[LAK ΔSCF on r2SCAN geometries] amorphous phase of In-Ga-Zn-O with 2:2:1 cation stoichiometry, O atom (neighbours Ga at 1.89 Å (which has 4 O), In at 2.13 Å (5 O), In at 2.27 Å (5 O), In at 2.32 Å (5 O)), quenched structure 7, no defects (remark: not checked against measurements; a learned potential made the glass): ΔBE(O 1s) relative to the O mean in the defect-free film = 0.34 eV
[LAK on r2SCAN geometries] amorphous phase of In-Ga-Zn-O with 4:2:3 cation stoichiometry, O atom (bonded to 3 In and 1 Zn; 3.74 Å from the defect) at interstitial H (charge +1; as a hydroxyl; nearest metals Zn at 2.3 Å, In at 2.6 Å, In at 2.6 Å, Zn at 2.6 Å and In at 3.0 Å) (remark: such values missed their lab check; a learned potential made the glass; the structure isn't a minimum in HSE06; includes a lasting rearrangement of the glass): C_Q(¹⁷O) = 2.13 MHz
[r2SCAN+rVV10] V grown pseudomorphically on Ir(100), θ = 2 ML: work function (WF) = 3.62 eV, shortest interfacial bond length to substrate Ir = 2.61 angstrom, surface-layer spin moment per atom, magnitude, from Hirshfeld analysis = 2.22 μB, d-band center of the top layer relative to the Fermi level = 0.54 eV
[transition-state theory on ωB97M-V//r2SCAN+rVV10] NH2/H-terminated Si(100)-(2×1) (one of each per dimer, all NH2 on the same side of the dimer row), reaction aniline → NHPh* + H* (by N-H scission, opening one of the surface's Si-Si bonds), 1.18 nm² supercell, gas pressure 10 Pa (remark: r2SCAN+rVV10 missed its lab check on sticking probabilities; the saddle covers only part of the step): Ea(from adsorbed state, 250 °C) in the Arrhenius rate law = 1.19 eV, log10 of the first-order rate constant for reaction of the adsorbed species, in s⁻¹, at 250 °C = -0.3, log10(k_−1/s⁻¹) for the reverse step at 250 °C = -2.2, log10 of forward reaction events per site per second at 250 °C, disregarding the reverse reaction = -7.3
[RPBE] Mg segregant at the O-terminated Rh(111)/SiO2(0001) coincidence interface (SiO2 as α-quartz), area per solute 0.81 nm², supercell with 13:4 surface cells, rotation angle 13.9°, in-plane strains in SiO2 of -1.5% and -1.5% (remark: the same calculation in r2SCAN missed its lab check; an idealized interface, with no sites tried inside the SiO2; a lower, rearranged form isn't counted; the fracture surfaces are metastable; the bare oxygen-rich face may have a lower form): Rice-Wang strengthening energy per solute atom (positive = strengthening, negative = embrittling), solute remaining on the Rh surface = 0.99 eV
[r2SCAN+rVV10 on rescaled PBEsol geometries] ruthenium (Ru) in P63/mmc, no. 194, (30-34) surface plane, vicinal, unreconstructed, terrace plane: (10-11), terrace termination: short d12, edge termination: lowest PBEsol energy, min. CN: 7 (Ru) (remark: not checked against measurements): workfunction = 4.9 eV [measured: Ru (hcp, P63/mmc): work function 4.71 eV (298 K)]
[r2SCAN+rVV10 on rescaled PBEsol geometries] cobalt disilicide (CoSi2), A-type step on the (111) surface, fluorite structure, unreconstructed, full Si-Co-Si trilayer termination, single-layer step on vicinal (112), terrace width 8.7 Å, most stable edge in PBEsol at midpoint chemical potentials, lowest-coordinated edge atom 5-fold Si, 1 excess Si per period relative to bulk and terraces (remark: such dipoles came out smaller than the few measured ones): electric dipole moment of one repeat length of step (positive for work function change ΔΦ < 0) = 0.335 D
[HSE06 on r2SCAN+rVV10 geometries] Sc_Al–O_N pair at the 180° (10-10) domain wall in wurtzite AlN, m-plane IDB*, defect in the +1 charge state at (0.333, 0.667, 0) + (0.333, 0.667, 0.5), nonpolar parent setting, areal density 1/(93 Å²) (remark: not checked against measurements; uncorrected for its images' field, which can attract the wall): defect-to-DW binding energy (positive means attraction) = 0.148 eV, magnitude of the defect energy difference between the two domains = 0.284 eV
[r2SCAN] amorphous InGaZnO4 (cooled at 3 K/ps), O atom (bonded to 3 In and 1 Ga at 1.89 to 2.28 Å), defect-free, quenched sample 2 (remark: such values missed their lab check; a learned potential made the glass): C_Q(¹⁷O) = -2.47 MHz, quadrupole asymmetry parameter η = 0.49
[transition-state theory on HSE06-D3(BJ)//r2SCAN+rVV10] α-cristobalite SiO2(101) at a surface fluorine density of 4.9 nm⁻², etch step (*O)3SiF + F(g) → (*O)2SiF2 + *O• (F• breaking the Si-O back bond, from the Si side), 1.63 nm² surface cell (remark: this method missed its lab check on barriers; a barrierless path may exist; semilocal DFT tends to lower or remove radicals' barriers): log10(rate/s⁻¹) per free site, from the gas at 1 Torr and 25 °C = 3.6, log10(rate/s⁻¹) per free site, from the gas at 1 Torr and 250 °C = 3.7, log10(rate/s⁻¹) per free site, from the gas at 1 Torr and 600 °C = 3.9, log10 k (k in s⁻¹) at 25 °C, starting from the adsorbed state = 10.0
[r2SCAN+rVV10] substrate-free film of 10 cation planes cut parallel to (110) from a halite-type MgO crystal (Fm-3m), 2×2 lateral supercell (A = 50 Å²), top and bottom surfaces each carrying 7 H2O (remark: not checked against measurements): surface relaxation of the metal-layer spacing d_1,2 compared with the bulk crystal (first layer outermost, mean of both surfaces) = 3.7 %, surface relaxation of the metal-layer spacing d_2,3 compared with the bulk crystal (first layer outermost, mean of both surfaces) = -1.4 %, surface relaxation of the metal-layer spacing d_3,4 compared with the bulk crystal (first layer outermost, mean of both surfaces) = 0.5 %, surface relaxation of the metal-layer spacing d_4,5 compared with the bulk crystal (first layer outermost, mean of both surfaces) = -0.2 %, surface relaxation of the metal-layer spacing d_5,6 compared with the bulk crystal (first layer outermost, mean of both surfaces) = 0.1 %
[RPBE//rev-vdW-DF2] divanadium phosphide (V2P) in Pnma, no. 62 (remark: not checked against measurements): ΔGf(200 °C) in the harmonic approximation, relative to solid V and black P = -0.751 eV atom⁻¹, ΔGf(300 °C) in the harmonic approximation, relative to solid V and black P = -0.744 eV atom⁻¹, ΔGf(400 °C) in the harmonic approximation, relative to solid V and black P = -0.737 eV atom⁻¹